Computed values

adlayer of dmbd on Al/Ru-terminated RuAl(110), 1.01 nm² cell, dmbd: 2,3-dimethylbutadiene; rev-vdW-DF2 (remark: not checked against measurements; a forced packing, past saturation); E_ads per adsorbate at 3.9 nm⁻² (average, negative = bound): -0.80 eV
NH3 on Rh(100), 1.16 nm² cell; rev-vdW-DF2; E_ads per adsorbate at 0.9 nm⁻² (average, negative = bound): -1.17 eV; E_ads per adsorbate at 3.4 nm⁻² (average, negative = bound): -0.99 eV; E_ads per adsorbate at 5.2 nm⁻² (average, negative = bound): -0.82 eV; E_ads per adsorbate at 6.9 nm⁻² (average, negative = bound): -0.69 eV